Computed values

Within DD-PBE0 on HSE06 geometries, a Zn-for-La substitution (Zn_{La}) in hexagonal lanthanum oxide (charge +2, spin 3/2, about C3v symmetry, nucleus: La with 7 O at 2.35 to 2.80 Å, 2.77 Å from the atom with the most spin, mean of 6 alike) (remark: a lower, rearranged state exists; the ground state is unsure) is found to have a Voronoi spin population of the atom of -0.005 electrons.

Within PBEsol on HSE06 geometries, a defect pair of a La-for-Hf substitution and an O vacancy (La_{Hf}–V_{O}) in o-hafnium oxide (Pca2_1) (charge 0, spin 1/2, on the O site with 3 Hf at a mean 2.10 Å, about C1 symmetry, nucleus: Hf with 6 O at 2.04 to 2.20 Å, with the most spin) (remark: the electron may be partly the host's own) is found to have a Voronoi spin population of the atom of 0.251 electrons.

Within DD-PBE0 on HSE06 geometries, a Be interstitial (Be_{i}) in Si (silicon) (charge +1, spin 1/2, about D3d symmetry, nucleus: Si with 4 Si at 2.35 to 2.36 Å, 3.56 Å from the atom with the most spin, mean of 2 alike) is found to have a Voronoi spin population of the atom of 0.012 electrons.

Within DFT-HSE06, F on C's site next to vanadium (V, which isn't a vacancy) on Si's site in 4H-SiC (P63mc) (4H polytype, charge +1, spin 3/2, on the hexagonal site of C and the quasi-cubic site of Si, about C1 symmetry, nucleus: Si with 4 C at 1.85 to 1.89 Å, 3.16 Å from the atom with the most spin) (remark: this charge is never the stable one; a state with opposed spins is lower; the ground state is unsure) is found to have a Voronoi spin population of the atom of 0.012 electrons, a s-projected spin magnetization within the atom's PAW sphere of 0.003 electrons, a net p-electron spin within the atom's projector augmented-wave sphere of 0.005 electrons and an integrated d spin density inside the atomic PAW sphere of 0.001 electrons.